Calculated properties

We ran HSE on a substitutional zinc impurity at the hafnium site (ZnHf) in hafnon (HfSiO₄) (most stable geometry for each charge state) (remark: not checked against measurements) and found that its Fermi level above EV at which the stable charge state changes between 0 and -2, for a hydrostatic volume change of -1.5% is 1.214 eV, its Fermi level above EV at which the stable charge state changes between 0 and -2, for a hydrostatic volume change of +1.5% is 1.223 eV, its CTL (0/-2) referenced to the valence band edge, -2% in-plane biaxial strain on (001) is 1.249 eV, its CTL (0/-2) referenced to the valence band edge, +2% in-plane biaxial strain on (001) is 1.238 eV, its Fermi level above EV at which the stable charge state changes between 0 and -2, for the lowest-energy defect orientation at -1% strain under uniaxial stress along [100] is 1.235 eV and its Fermi level above EV at which the stable charge state changes between 0 and -2, for the lowest-energy defect orientation at +1% strain under uniaxial stress along [100] is 1.232 eV. When Al-substituted SiGe (F-43m, 0.926% Al occupancy on the Si site, 2.2×10²⁰ cm⁻³) (ordered alloy, neutral dopants in a periodic supercell, undoped r2SCAN lattice parameters, without SOC) is calculated with r²SCAN (remark: not checked against measurements), the E_VBM − EF of the pure host at equal hole concentration with a homogeneous compensating background charge is 0.137 eV. We ran PBE0-D3(BJ)//ωB97X-D3(BJ) on the gas-phase dissociation InMe(OSiMe3) → In(OSiMe3) + CH3 (remark: not checked against measurements) and found that its bond dissociation energy at 0 K is 0.58 eV. When the second transition state in the aqueous cleavage of the Ge-Ge bond of GeH3-GeH3 (a cluster model of germanium) by HF2⁻ (3 further explicit waters, etchant at 1 mol/L, direct path with no adduct; at this point: H transfer) is calculated with ωB97M-V/SMD//B3LYP-D4, the Ge-Ge WBO (bond to leaving group) is 0.05, the IAO atomic charge at the Ge centre is 0.83 e and the IAO atomic charge on the departing Ge atom is -0.11 e. We ran r²SCAN+rVV10 on Mo(NMe2)4 adsorbed on bare W(110) (coverage 0.88 per nm², reacted: split into MoC8H22N4 (on W) and 2 × H (on W), 3 C-H bonds opened and 1 Mo-H bond formed) (remark: this method missed its lab check; other products may be lower) and found that its adsorption energy with surface reaction, referenced to the gas-phase molecule (exothermic negative) is -6.94 eV. We ran ωB97M-V//ωB97X-D3(BJ) on Br⁻ production by DEA to gas-phase RhBr₂ with RhBr as the neutral fragment (remark: not checked against measurements) and found that its 0 K thermochemical limit for the reaction is -0.85 eV. When interstitial N paired with Ag substituting for Cu in Cu (Fm3̄m, no. 225) (cell with 108 lattice sites, defect–defect distance 3.06 Å, 3 bridging host atoms, N 6-fold coordinated to Cu) is calculated with r²SCAN, the V_rel(pair) − ΣV_rel(isolated defects) is -0.6 Å³, the largest displacement among the host lattice atoms is 0.17 Å, the net Bader charge of silver is -0.14 e, the nearest Ag–Cu separation is 2.59 Å, the off-center displacement of Ag is 0.01 Å and the net Bader charge of nitrogen is -1.20 e. We ran harmonic transition-state theory on r²SCAN+rVV10//rev-vdW-DF2 on the surface reaction CH₃OH_ads → CH₃_ads + OH_ads on Mo(110) with a Br precoverage of 6.2 × 10¹⁴ atoms/cm² (A = 1.12 nm²) (remark: the same calculation in rev-vdW-DF2 missed its lab check on clean surfaces' barriers; a structure isn't fully relaxed) and found that its lg(k_fwd/s⁻¹) at 200 °C is 0.0, its lg(k_fwd/s⁻¹) at 300 °C is 2.4, its lg(k_fwd/s⁻¹) at 400 °C is 4.1, its lg(k_rev/s⁻¹) at 300 °C, site-normalised, unit coverages is -11.4 and its decadic logarithm of the reactive sticking coefficient at 300 °C in the absence of blocking by the layer is -6.5. When a Zn atom (bonded to 5 O; 3.56 Å from the defect) at an O vacancy holding one H (charge -1; as H on metal; the missing O was bonded to 4 Zn; nearest metals Zn at 1.8 Å, Zn at 1.9 Å, Zn at 2.4 Å, Zn at 2.6 Å and Zn at 3.2 Å) in a-In-Zn-O (cation ratio In:Zn = 1:5) is calculated with r²SCAN (remark: not checked against measurements; a learned potential made the glass; it may ionize in a larger cell; metals trap two of the electrons, and in HSE06 such forms are almost never as stable as charge +1; without the cell's charged background, about 0.2 eV higher per unit of positive charge; with the core hole its sign may differ), the Zn 1s binding energy shift in the initial-state approximation, relative to the Zn mean in the pristine film is -0.40 eV and the initial-state zinc 1s core-electron binding energy minus that of the same atom without the defect is -0.11 eV. We ran HSE06 on r²SCAN+rVV10 geometries on polar orthorhombic HfO₂ (space group Pca2_1) with 6.25% of the cations replaced by La and 3.12% of the anions replaced by F (zero stress, one Hf₃₀La₂O₆₂F₂ SQS supercell, coherent switching, oxygen moving across the cation planes, Pbcm pathway) and found that its calculated band-gap energy (at the transition state) is 5.69 eV. When the gas-phase ion-pair formation e⁻ + As(SiMe3)Cl2 → AsCl2⁻ + SiMe3⁺ + e⁻ is calculated with ωB97M-V//ωB97X-D3(BJ) (remark: not checked against measurements; a ground state's spin is unsure), the 0 K thermochemical limit for the reaction is 7.09 eV. When BaTiO₃ perovskite ((111) film clamped to the lattice of SrRuO3, space group R3m, pseudocubic axes a ≤ b ≤ c, single domain at 0 K and fixed strain) is calculated with GGA-PBEsol (remark: the same calculation in r2SCAN+rVV10 missed its lab check; the cell is polar, so this may be a frozen ferroelectric's response), the cross-plane relative permittivity εr from the D–E chord between ±1 MV/cm is 64.0, the induced out-of-plane polarisation at a field of 1 MV/cm, in the stiffer sense is 4.54 μC cm⁻² and the capacitive energy density at 1 MV/cm (E ⊥ film plane, stiffer bias direction) is 2.18 J/cm³. We ran HSE06 on r²SCAN+rVV10 geometries on 2H-MoSe₂ (P63/mmc) with 6.25% of the Se atoms replaced by Br (2.0×10²¹ cm⁻³) (neutral dopants periodically arranged in the layered bulk, cell fixed to the undoped r2SCAN+rVV10 one, spin-orbit interaction omitted) (remark: not checked against measurements; its carriers are neither clearly free nor bound) and found that its energy of the conduction valley at 0.25 of the way from K to H relative to the band edge (undoped host) is 0.171 eV, its depth of the valence valley at K below the valence band edge (undoped host) is 0.274 eV and its change on doping in the depth of the valence valley at K below the valence band edge is -0.043 eV. We ran r²SCAN on an O atom (bonded to 1 In, 1 Ga and 2 Zn; 3.89 Å from the defect) at an O vacancy (charge +2; the missing O was bonded to 1 In, 1 Ga and 1 Zn; nearest metals Zn at 2.1 Å, Ga at 2.7 Å, In at 2.9 Å, Zn at 3.4 Å and Ga at 3.5 Å) in a-InGaZnO (In:Ga:Zn = 1:2:1) (remark: such values missed their lab check; a learned potential made the glass; includes a lasting rearrangement of the glass) and found that its ¹⁷O quadrupolar coupling constant C_Q is 3.04 MHz and its η (EFG) is 0.15. We ran rev-vdW-DF2 on a bilayer of WSSe (Se-W-S from the bottom) on MoSSe (Se-Mo-S from the bottom) in AbA CaC stacking (sites lettered from the bottom, anions in capitals, strained to a common lattice) (remark: not checked against measurements; sensitive to the choice of valence shells) and found that its stacking energy relative to AbA BcB is -8.98 meV per unit cell and its interlayer distance between facing atomic planes is 3.066 Å. We ran a collision-limit estimate on CCSD(T)//PBE0-D3(BJ) on the gas-phase reaction Zr(SiH3)(OMe)3 → Zr(OMe)3 + SiH3 (remark: not checked against measurements) and found that its maximum possible log10 k∞ at 200 °C, k∞ in s⁻¹ is -10.0, its maximum possible log10 k∞ at 300 °C, k∞ in s⁻¹ is -5.0 and its maximum possible log10 k∞ at 400 °C, k∞ in s⁻¹ is -1.5.